Calculated properties

- Nb2Sn3 (Cmce, No. 64), (001) face, slab thickness = 7.1 Å: HSE06 calculated band gap 0.0 eV
- C3Mo2Sc2 (P-1, No. 2): LDA calculated band gap 0.0 eV
- ordered Mg0.2Cd0.8O (I-4, No. 82), (100) face, slab thickness = 7.8 Å: HSE03 calculated band gap 1.0 eV
- Co2Cs4F2S3Se (Cm, No. 8): r²SCAN calculated band gap 1.2 eV
- Pt2Rh5 (I4/mmm, No. 139): HSE06 calculated band gap 0.0 eV
- AgAuZr4 (P4/mmm, No. 123), (110) face, slab thickness = 4.6 Å: r2SCAN+D3(BJ) calculated band gap 0.0 eV
- CIn6NP (P-1, No. 2): PBEsol calculated band gap 0.0 eV
- Fe5Ge3 (Im-3m, No. 229): HSE06 calculated band gap 0.0 eV
- Cu3Ni7 (C2/m, No. 12), (110) face, slab thickness = 10.1 Å: HSEsol calculated band gap 0.0 eV
- Fe2RuSn3 (Imma, No. 74): PBEsol+DMFT calculated band gap 0.0 eV
- ordered In0.5GaAl0.5O3 (C2/c, No. 15), (010) face, slab thickness = 9.0 Å: HSE06 calculated band gap 2.9 eV
- Cu2InAlS2Se2 (C2), (100) surface, 5.5 Å film: r²SCAN calculated band gap 1.5 eV
- AuCsSe2Te (C2/c, No. 15), (001) face, slab thickness = 10.9 Å: PBEsol calculated band gap 1.3 eV
- Mg4O5V (I4/m, No. 87): N12-SX (remark: not the ground state) calculated band gap 2.8 eV
- GaInSe3 (C2/m, No. 12): rVV10 (remark: doubtful: the gap is so narrow that the bands may be crossed or inverted) calculated band gap 0.1 eV
- AlO4Sr2 (I4/mmm, No. 139), (100) face, slab thickness = 9.4 Å: BLYP calculated band gap 0.0 eV